* OH-terminated anatase TiO$_2$(001) (4.7 terminal OH nm⁻²), surface O atom (bonded to Ti, and to Ti of the adsorbate; 0.1 Å above the adsorbate-free surface's top heavy atom; one of 2 alike) beside the adsorbed product of the step (O)2Ti(NMe2)2* + H2O → (O)2Ti(NMe2)(OH)* + HNMe2 (earlier: Ti(NMe2)4 binds at O-H and loses NMe2 as HNMe2, then the grafted group loses NMe2 as HNMe2 to another O-H), coverage 0.78 per nm²: r²SCAN+rVV10 (remark: the real surface's full reconstruction is left out; one NMe2 had taken a further hydrogen beforehand, which the equation doesn't show; the product may have lower forms) O-Ti bond distance 1.84 Å, O(surface)-Ti(adsorbate) bond distance 1.76 Å